When Mg$_{2}$Cd$_{2}$Zn$_{2}$TeSe$_{5}$ (space group Pm, monoclinic) is calculated with HSE (remark: doubtful: it includes the strain energy of another functional's geometry), the mixing energy relative to MgCdZnTe$_{3}$ and MgCdZnSe$_{3}$ in the R3m structure is 31.47 meV atom⁻¹.